Calculated properties

compound, space group, case, theory, remark, result
niobium disulphide, No. 205, -, HSE06+D3(BJ), -, mean atomic volume 17.9 Å^3/atom
Cd2Zn3Se3Te2, Cm, -, PET-OMAD-S+D3(BJ) (machine-learned potential), -, heat of formation -0.43 eV/atom
HfTaV2O6, No. 146, -, r²SCAN, -, lattice constant a 5.171 Å; c-axis lattice parameter 14.69 Å; volumetric mass density 8.161 g/cm3; mean nearest-neighbour distance 2.046 Å; minimum distance from V to its nearest neighbors 2.092 Å; maximum distance from V to its first-shell neighbors 2.139 Å
Be2Zn2STe3, No. 160, -, PET-MAD-S 1.6 (machine-learned potential), -, mean atomic volume 23.3 Å^3/atom
MgTaIr2, No. 123, -, HSE, -, mean atomic volume 15.6 Å^3/atom
mercury(I) sulfate, No. 13, -, LDA+U, -, direction-averaged hole mass mh (harmonic mean) 0.498 mₑ
V2NbCu3, No. 123, -, HSEsol, -, elastic tensor component C33 258.1 GPa; elastic tensor component C44 115.0 GPa; Poisson's ratio νH in the Hill approximation 0.355; aggregate compressional wave velocity VP 5.637 km/s; vt (polycrystal) 2.673 km/s; Debye temperature (elastic) 382.0 K
MgBi2O4, No. 12, on the lattice of CdBi2O4, HISS, -, calculated Eg^dir 3.727 eV; direction-averaged hole mass mh (harmonic mean) 1.285 mₑ
BaPdAgGa, No. 160, -, optPBE-vdW, -, average DOS within approximately ±0.2 eV of the Fermi level 0.568 states/eV per atom; ⟨vF⟩ 5.294 10⁵ m/s
Hf2NiSi2, C2/m, -2.4% biaxial strain in the (001) plane, GGA-PBEsol, -, mean atomic volume 14.8 Å^3/atom
HfZr2Pd4As4, No. 6, -, DFT-LDA, -, average DOS within approximately ±0.4 eV of the Fermi level 0.246 states/eV per atom
Mo2TiCrN4, No. 74, -, r²SCAN, doubtful, mean atomic volume 9.7 Å^3/atom